Calculated properties

Crystal  Space group  Case  Method  Remark  Result  experiment
GeSiO4  I41md  -1.5% biaxial strain in the (001) plane  BEEF-vdW  -  computed band gap 2.92 eV  -
Nb-Mn-Co compound NbMn8Co3  P3m1, No. 156  -  DFT-r2SCAN  doubtful  volume 13.3 Å³ per atom  -
Pd-Cu compound Pd7Cu  Fm-3m, No. 225  -  GFN1-xTB (tight binding)  -  bulk modulus 140 GPa  -
Sn2Ta2O7 (tin tantalum oxide)  C2/m, No. 12  -  DFT-r2SCAN  -  lattice constant a 8.146 Å; lattice constant b 6.885 Å; lattice constant c 5.492 Å; density 7.681 g/cm³; mean distance to the nearest neighbour 1.951 Å; β of the conventional cell 93.03 °  Sn2Ta2O7 (sukulaite, Fd-3m): density 8.33 g/cm³ (synthetic)
Cu-Ta-W compound CuTa2W5  Pm, No. 6  with the lattice vectors of TiTa2W5  DFT-r2SCAN  -  mean distance to the nearest neighbour 2.734 Å; mean distance from the Cu site to its 8 nearest neighbours 2.775 Å  -
CoRhAg14  Cmmm  -  DFT-PBEsol  -  volume 16.1 Å³ per atom  -
Ag-Cd compound Ag7Cd  Fmmm, No. 69  -  PET-OMAD-S (machine-learned potential)  -  shear modulus (Hill average) 37.07 GPa; Young's modulus (Hill average) 99.75 GPa; Poisson's ratio (Hill average) 0.345; longitudinal speed of sound in a polycrystal 3.845 km/s; transverse speed of sound in a polycrystal 1.869 km/s; elastic Debye temperature 243.3 K  -
LaLu2O4  Cmcm  -  DFT-HSE06  -  computed band gap 0.00 eV  -
Ni2SbPO8  Imm2, No. 44  -  DFT (LDA)  doubtful: it includes the strain energy of another functional's geometry  formation energy -1.40 eV per atom  -
HgWF6 (mercury tungsten fluoride)  R-3, No. 148  -  DFT-HSE06  -  computed band gap 1.91 eV  -
NbS (niobium sulfide)  P-6m2, No. 187  -  DFT (LDA)  -  density of states within about 0.2 eV of the Fermi level 0.577 states/eV per atom; mean Fermi velocity 5.963 10⁵ m/s  -
MgPbSn2Se4  P2/m  +5.4% shear strain between [100] and [010]  DFT-r2SCAN  -  mean distance to the nearest neighbour 2.879 Å; shortest distance from Mg to its first shell of neighbours 2.800 Å; longest distance from Mg to its first shell of neighbours 2.943 Å  -
CaPb2S3 (calcium lead sulfide)  P-3m1, No. 164  with the lattice vectors of CaSn2S3  DFT-PBEsol  -  elastic constant C33 105.9 GPa; elastic constant C44 58.92 GPa; Poisson's ratio (Hill average) 0.287; longitudinal speed of sound in a polycrystal 4.352 km/s; transverse speed of sound in a polycrystal 2.380 km/s; elastic Debye temperature 275.3 K  -
Hg-Al compound Hg7Al  Fm-3m, No. 225  -  DFT-r2SCAN  -  density of states within about 0.2 eV of the Fermi level 0.253 states/eV per atom  -
NbIr2Al5  I4/mmm  on the lattice of NbNi2Al5  revTPSS  -  computed band gap 0.00 eV  -
BaTiO3 (barium titanium oxide)  I4/m, No. 87  -  TPSS  -  computed smallest direct gap 2.889 eV  BaTiO3 (P4mm): smallest direct gap 3.05 eV (298 K, optical absorption)